Computed values

According to r²SCAN molecular dynamics, the recoil ejection of Br from the surface of hydroxylated α-Al2O3(0001), with 15.3 bridging OH per nm², then modified (OH replaced by Br: 0.7 per nm²) (outermost Br atom with 1 Br-Al bond to the surface, recoil along the outward surface normal, 1.37 nm² cell, 0 K) (remark: not checked against measurements) has an outward kinetic energy left to the Br once it has escaped (estimated after a recoil of 5.904 eV) of 0.43 eV and an outward kinetic energy left to the Br once it has escaped (estimated after a recoil of 7.103 eV) of 1.62 eV.